a-Al2O3 with an OH site density of 7.2 sites/nm², MoO2Cl2 adsorbed on a full inhibitor layer of (dimethylamino)trimethylsilane (bound by SiMe3(NMe2) + H* → SiC3H9* + C2H7N; 2.7 per nm²), less one molecule per cell,, surface cell area 1.11 nm², p = 10 Pa by transition-state theory on r2SCAN+rVV10 (remark: not checked against measurements; one patch of a glass that a learned potential made; the slab has a lower form; with estimated vibrations) -> log10 of the equilibrium fractional coverage by the intact molecule, ignoring reactions (400 °C) -2.4
amorphous HfO2 with 6.7 OH per nm², (cyclopentadienyl)tris(dimethylamido)hafnium adsorbed on a full inhibitor layer of pyrrole (bound by pyrrole + OH* → C4H4N* + H2O; 3.3 per nm²), less one molecule per cell,, 1.19 nm² cell, gas at 10 Pa by transition-state theory on rev-vdW-DF2//r2SCAN+rVV10 (remark: not checked against measurements; one patch of a glass that a learned potential made; with estimated vibrations) -> log10 of the equilibrium fractional coverage by the intact molecule, ignoring reactions (250 °C) -4.2
a-SiO2 with an OH site density of 4.1 sites/nm², MoCl5 adsorbed on a full inhibitor layer of (dimethylamino)trimethylsilane (bound by SiMe3(NMe2) + H* → SiC3H9* + C2H7N; 2.8 per nm²), less one molecule per cell,, surface cell area 1.45 nm², p = 10 Pa by transition-state theory on HSE06-D3(BJ)//r2SCAN+rVV10 (remark: not checked against measurements; one patch of a glass that a learned potential made; the slab has a lower form; with estimated vibrations) -> log10 of the equilibrium fractional coverage by the intact molecule, ignoring reactions (400 °C) -7.5
amorphous Si3N4 with 4.3 NH2 and 4.3 NH per 100 Å² of surface, HfCl4 adsorbed on a full inhibitor layer of 1,2-ethanedithiol (bound by ethanedithiol + NH2* → C2H5S2* + NH3; 3.4 per nm²), surface cell area 1.16 nm², p = 10 Pa by transition-state theory on ωB97M-V//r2SCAN+rVV10 (remark: not checked against measurements; one patch of a glass that a learned potential made; the reference layer relaxed to a lower form; the slab has a lower form; with estimated vibrations) -> log10 of the equilibrium fractional coverage by the intact molecule, ignoring reactions (250 °C) -1.5
clean (0001) facet of Ru, dicarbonyl(cyclopentadienyl)cobalt adsorbed, surface cell area 1.01 nm², p = 10 Pa by transition-state theory on rev-vdW-DF2//r2SCAN+rVV10 (remark: this method missed its lab check on desorption) -> log10 of the equilibrium fractional coverage by the intact molecule, ignoring reactions (250 °C) 0.0
amorphous MoO3 with an OH density of 4.1 nm⁻², as a model of native Mo oxide, tetrakis(dimethylamido)hafnium adsorbed on a full inhibitor layer of acetic acid (bound by AcOH + OH* → C2H3O2* + H2O; 4.1 per nm²), less one molecule per cell,, surface cell area 1.46 nm², p = 10 Pa by transition-state theory on optB88-vdW//r2SCAN+rVV10 (remark: not checked against measurements; a structure isn't fully relaxed; its electronic state is in doubt; one patch of a glass that a learned potential made; the reference layer relaxed to a lower form; with estimated vibrations) -> log10 of the equilibrium fractional coverage by the intact molecule, ignoring reactions (250 °C) -0.5
hydroxylated monoclinic ZrO2(-111), with 4.5 bridging OH per nm², bis(ethylcyclopentadienyl)ruthenium adsorbed on a full inhibitor layer of butanal (bound by butanal + H* → C4H9O*; 3.0 per nm²), 1.33 nm² cell, gas at 10 Pa by transition-state theory on optB88-vdW//r2SCAN+rVV10 (remark: not checked against measurements; with estimated vibrations) -> log10 of the equilibrium fractional coverage by the intact molecule, ignoring reactions (250 °C) -6.7
wurtzite CoO(0001) with 5.7 bridging OH per nm² (a model of cobalt's native oxide), HfCl4 adsorbed on a full inhibitor layer of acetylacetone (enol) (bound by Hacac + OH* → C5H7O2* + H2O; 2.8 per nm²), less one molecule per cell,, 1.40 nm² cell, gas at 10 Pa by transition-state theory on r2SCAN+rVV10 (remark: not checked against measurements; with estimated vibrations) -> log10 of the equilibrium fractional coverage by the intact molecule, ignoring reactions (250 °C) 0.0